[SCAN+rVV10] 8H-silicon carbide, oxygen incorporated on the carbon sublattice (O_C) (site 3 of 4), 3.12% O doping: net spin moment of the cell = 0.000 μB, largest spin moment on one atom = 0.000 μB
[LDA] monoclinic SnGe2Si3N8 (Pm), neutral nitrogen vacancy (V_N) (site 6 of 8), supercell size: 28 atoms (remark: doubtful): net spin moment of the cell = 0.167 μB, largest spin moment on one atom = 0.047 μB
[rVV10] rhombohedral gallium(II) sulfide (R-3m), chromium incorporated on the sulfur sublattice (Cr_S), 25% Cr doping (remark: doubtful): net spin moment of the cell = 0.250 μB, largest spin moment on one atom = 0.228 μB
[r2SCAN] cubic TiRuFeGe (F-43m), neutral germanium vacancy (V_Ge), supercell size: 32 atoms (remark: doubtful): net spin moment of the cell = 3.906 μB, largest spin moment on one atom = 1.891 μB
[WC] CaZrF6 (Cmme), neutral Ca-on-Zr antisite, 32-atom cell: net spin moment of the cell = 2 μB
[optB88-vdW] LiScPb2O6 (R3), neutral Li vacancy, 40-atom cell: net spin moment of the cell = 1 μB, largest spin moment on one atom = 0.188 μB
[PBEsol] orthorhombic calcium chloride (Pnnm), bismuth incorporated on the calcium sublattice (Bi_Ca), sublattice concentration 1/8: net spin moment of the cell = 1 μB, largest spin moment on one atom = 0.324 μB
[PBEsol] YZnPS, neutral phosphorus on the sulfur site (P_S) in a sheet, supercell size: 32 atoms (remark: doubtful: the moment doesn't fit the electron count, so bands are partly filled on this k-mesh): net spin moment of the cell = 0.591 μB, largest spin moment on one atom = 0.230 μB